Computed values

compound; space group; case; functional; remark; formation energy with Fermi level in mid gap [eV]
DyPS4; I41/acd; Hf on Dy's site, site 8a at 0 0.25 0.38, in the growth that favours it most; r2SCAN with HSE06 band edges; further charges may be stable; 1.13
IrY3O6; R-3; Mg_Y, Δμ at the growth limit of lowest defect ΔHf; r2SCAN with HSE06 band edges; further charges may be stable; -0.51